Computed values

With rev-vdW-DF2, we obtain for the band of the O-H stretch of hydrogen-bonded OH bonded to Si (one mode per cell) at the reacting site before the step O-Hf(OMe)3* + H2S → O-Hf(OMe)2(SH)* + MeOH (earlier: Hf(OMe)4 monomer binds at O-H and loses OMe as MeOH) on α-cristobalite SiO₂(101) surface with 4.9 single silanol groups per nm² (slab model with a cell area of 1.6 nm²) a mean length of the stretching bonds of 0.992 Å.